DFT results

When H2 adsorbed on amorphous SiO2 with 4.1 OH per nm², carrying the product of O-H* + Ru(EtCp)(dmpd) → O-Ru(EtCp)* + Hdmpd (supercell area of 1.45 nm²) is calculated with transition-state theory on ωB97M-V//r²SCAN+rVV10 (remark: not checked against measurements; one patch of a glass that a learned potential made; the precursor's own reaction is doubtful; the slab has a lower form), the Arrhenius desorption activation energy of the intact molecule at 250 °C is 0.33 eV, the log10[k_des,mol (s⁻¹)] at 150 °C is 11.4, the log10[k_des,mol (s⁻¹)] at 250 °C is 12.2, the log10[k_des,mol (s⁻¹)] at 350 °C is 12.7 and the log10[k_des,mol (s⁻¹)] at 450 °C is 13.0.